{"compound": "monoclinic HgPbBaO2Cl2", "space_group": "Cm", "method": "DFT (r2SCAN)", "mean distance from the Cl site to its first shell of neighbours [Å]": 3.599}
{"compound": "monoclinic thionyl chloride (SOCl2)", "space_group": "P21/m", "method": "r²SCAN+D3(BJ)", "mean distance from the Cl site to its first shell of neighbours [Å]": 2.100}